DFT results

- SrPt4Ag in F-43m: PET-MAD-S 1.6 (machine-learned potential) K0 142 GPa
- TiCu3S4 in I-42m: PET-MAD-S 1.6 (machine-learned potential) K0 86 GPa
- Hf2TiCN2 in I4/mmm, on the lattice of Hf2ZrCN2: PBEsol+DMFT computed bandgap energy 0.00 eV
- Ba2Ag in I4/mcm: r2SCAN+SOC formation energy per atom -0.14 eV atom⁻¹
- B5P2As2Sb in R3m: PBEsol C33 346.5 GPa, C44 112.5 GPa, νH 0.157, empirically estimated Vickers hardness 18.88 GPa, isotropic aggregate VP 8.042 km s⁻¹, polycrystalline shear wave velocity 5.131 km s⁻¹
- Al5P4As in Imm2: PET-MAD-S 1.6 (machine-learned potential) ΘD (elastic) 500.6 K
- Al2Mg2Te4Se in P-3m1, -0.5% uniaxial strain along [1-100]: PET-OMAD-S+D3(BJ) (machine-learned potential) strain energy per atom 0.124 meV/atom, uniaxial stress (tension positive) -0.289 GPa
- Ti2TaVGe2 in P-4m2, on the lattice of Ti2ZrVGe2: vdW-DF3-opt2 electronic DOS in a window of about ±0.2 eV centered on the Fermi energy 0.602 states/eV per atom
- Pd2In3 intermetallic in P-3m1, -2.4% biaxial strain in the (0001) plane, other dimensions held: HSE06 (remark: doubtful: the k-mesh, or the interpolation on it, may be too coarse; without LO-TO splitting) highest phonon wavenumber at q = 0 (without LO–TO splitting) 194 cm^-1
- aluminum silicide (Al5Si) in P-62m: revTPSS atomic volume 15.7 A^3/atom
- BaPtAl2 intermetallic in R3m: BEEF-vdW electronic DOS in a window of about ±0.2 eV centered on the Fermi energy 0.713 states/eV per atom, ⟨vF⟩ 3.513 10⁵ m/s
- Pt2Pd2Ag intermetallic in C2/m: r2SCAN atomic volume 15.4 A^3/atom
- ZnCu4S4Te in I-4: mBEEF atomic volume 19.3 A^3/atom
- lutetium osmium silicide (LuOs2Si2) in I4/mmm: MACE-MPA-0 (machine-learned potential) ω_max(Γ) of the simulation cell 405.2 cm^-1
- strontium chromium niobium oxide (Sr2CrNbO6) in C2/m: HSE06 (remark: not the ground state) magnetic moment per atom 0.30 Bohr magnetons per atom
- LaIrCo2 in R-3m, on the lattice of LaFeCo2: optPBE-vdW electronic DOS in a window of about ±0.2 eV centered on the Fermi energy 1.136 states/eV per atom, ⟨vF⟩ 2.090 10⁵ m/s, spin polarization near the Fermi level -59.93 %, highest spin moment of any atom 0.795 Bohr magnetons
- lanthanum oxide (La2O) in P4/mmm: r2SCAN atomic volume 23.1 A^3/atom
- Mg4Te7O in R3: rMS-RPBEl atomic volume 27.6 A^3/atom
- magnesium gold aluminum telluride (Mg2AuAlTe4) in I-42m: PBEsol (remark: doubtful) static relative permittivity 10.6
- Sr4Br3ClI4 in P1: LDA hole eff. mass (directional harmonic avg.) 0.900 m_0
- lithium magnesium indium oxide (LiMgInO3) in Imm2: r2SCAN lattice parameter a 3.097 Å, b-axis length 4.269 Å, unit cell dimension c 9.279 Å, volumetric mass density 5.254 g/cm^3, mean nearest-neighbour distance 2.128 Å
- HfTeH2 in R3m: mBEEF CBM effective mass 0.29 m_0
- strontium gallium germanide (Sr2GaGe) in Amm2, on the lattice of Ca2GaGe: PBEsol+SOC electronic DOS in a window of about ±0.2 eV centered on the Fermi energy 0.461 states/eV per atom, ⟨vF⟩ 2.776 10⁵ m/s
- GaIn4AsSb4 in Imm2, at 4.5 GPa: HSE06 computed direct gap Eg,dir 0.613 eV